Computed values

According to DFT (PBEsol), the band of the twist of BH2 bonded to two Si (one mode per cell) at the reacting site after the step BH3(g) + H* → BH2* + H2(g) (at a surface Si atom) on Si(001)-(2×1):H surface (2.4 nm² cell) (remark: not checked against measurements; the product may have lower forms; rough, from few k-points) has an infrared intensity (per cell, summed over both in-plane directions) of 0.1 km/mol. At the r2SCAN+rVV10 level, the band of the O-H stretch of hydrogen-bonded OH bonded to Si (the lower in wavenumber of 2 such; one mode per cell) on a-SiO₂ with 4.1 surface OH sites per nm² (1.5 nm² cell) (remark: not checked against measurements; one small patch, and a learned potential made the glass) shows an infrared intensity (per cell, field normal to the surface) of 0.2 km/mol.